Compound & Space group & Case & Method & Result & experiment \\
\hline
Mg3NiSi3 & C2/m & - & r2SCAN & mean atomic volume 16.6 Å^3/atom & - \\
ordered Mg0.75Zn0.25O & Pm-3m & - & strained cells' levels (r2SCAN, without spin-orbit coupling) & CBM deformation potential E_def 7.3 eV & - \\
AgIn5Se8 & P-42m & - & r2SCAN+rVV10 & Debye velocity v_D 1.83 km/s; fastest elastic wave speed in any crystal direction 3.59 km/s; lowest elastic wave velocity along any direction 1.15 km/s; longitudinal acoustic impedance of the polycrystalline aggregate 17.3 MRayl; Cahill minimum thermal conductivity κ_min at room temperature 0.38 W/(m·K) & - \\
BaGe7P12 & R-3 & - & r2SCAN+rVV10 & density ρ 3.93 g/cm^3; energy above the convex hull of competing phases -31 meV/atom; E_coh per atom 3.89 eV per atom & - \\
Mg2CdZn2Se5 & Imm2 & - & r2SCAN & density ρ 4.51 g/cm^3; energy above the convex hull of competing phases 14 meV/atom; E_coh per atom 3.08 eV per atom & - \\
SrNi2Sb2 & I4/mmm & (105) surface, no spin & r2SCAN & surface energy 0.61 J m-2 & - \\
Ba2ZnGe2O7 & P-421m & gap: HSE06, wavelength: 589, thickness: 500 & r2SCAN with independent particles and HSE06's gap, at long wavelengths & n(0) (IPA) 1.74; Δn(ω→0) in the IPA 0.028 & refractive index = 1.752 (at 589 nm, middle principal value) \\
SiTeS & Pbcm & temperature: 600, bands: hse06, carriers: electrons, doping: 19 & perturbation theory (r2SCAN) & ε_inf specified in the AMSET settings 4.9 & - \\